DFT results

According to PET-OMat-S (machine-learned potential), elpasolite Cs2KScCl6 has a heat of formation of -2.3 eV per atom. At the rev-vdW-DF2 level, Hf3ZrSe8 in C2/m shows a heat of formation of -1.4 eV per atom. According to r2SCAN, SnGe in R-3m (remark: doubtful: it includes the strain energy of another functional's geometry) has a heat of formation of 0.0 eV per atom. According to PBE+D3(BJ), TiCl4 in P2/c has a heat of formation of -1.7 eV per atom. According to PBE+D3(BJ), a 2D sheet of Hf2TiS6 in C2/m (1 layer) has a heat of formation of -1.5 eV per atom. According to MACE-MPA-0 (machine-learned potential), ZnCdAl4O8 in F-43m has a heat of formation of -2.7 eV per atom. At the LDA level, Li4AlGa3C4 in P-43m shows a heat of formation of 0.0 eV per atom. At the vdW-DF-cx level, MoReS4 in Cm (remark: doubtful: it includes the strain energy of another functional's geometry) shows a heat of formation of -0.8 eV per atom. According to PBE+D4, cadmoselite (CdSe) has a heat of formation of -0.6 eV per atom. In experiments on it, the formation enthalpy is -144.8 kJ/mol (hexagonal, 298 K). At the MS2 level, CsYHgSe3 in Cmcm (remark: doubtful: it includes the strain energy of another functional's geometry) shows a heat of formation of -1.4 eV per atom. According to PBEsol, a 2D sheet of Janus SnSSe in P3m1 (1 layer) (remark: doubtful: it includes the strain energy of another functional's geometry) has a heat of formation of -0.4 eV per atom. According to PBE+D3(BJ), TiSnS4 in P2/m has a heat of formation of -0.9 eV per atom.